DFT results

formula; space group; case; method; result; experimental value
Ta₃CN₂; Amm2, orthorhombic; (010) surface plane, 4.5 Å slab; PET-MAD-S 1.6 (machine-learned potential); surface energy 3.5 J/m^2; -
Mg4Al3In; R-3m; -; DFT-LDA; "density of states within about 0.4 eV of the Fermi energy 0.408 states/eV per atom; MgAl–MgIn mixing energy (R-3m endmembers as reference) 16.06 meV per atom"; -
Hf3ZrAu6In6; I-42m; -; GGA-PBE; "mass per unit volume 12.73 g cm⁻³; average nearest-neighbor distance ⟨dNN⟩ 3.032 angstrom; lattice parameter along the a axis 6.081 angstrom; length of lattice vector c 17.61 angstrom; average distance between Zr and its 12 nearest neighbours 3.049 angstrom; average distance between Hf and its 12 nearest neighbours 3.071 angstrom"; -
α-Ge; -; (111) surface plane, 9.8 Å thick hydrogen-passivated film; r²SCAN; computed energy band gap 0.8 eV; -
Cs₂AgAuO₂; Fmmm, orthorhombic; -; PBE+D3(BJ); volume per atom 27 Å³ per atom; -
GeS2; Ibam; neutral S vacancy, under -2.4% of biaxial strain in the (001) plane, 36-atom cell; rVV10; "mean outward relaxation of the nearest neighbours around the defect -0.112 angstrom; largest displacement of a host atom 0.377 angstrom"; -
beta-Si₃N₄; P6₃/m, hexagonal; (0001) surface plane, 4.4 Å slab; AM05; electron affinity 4.6 eV; Si3N4 (amorphous): electron affinity = 2 eV
Pd₂HgCoO₄; C2/m, monoclinic; -; PET-OMAD-S (machine-learned potential); frequency of the lowest Γ-point optical mode (negative values denote imaginary frequencies) 28.41 cm⁻¹; -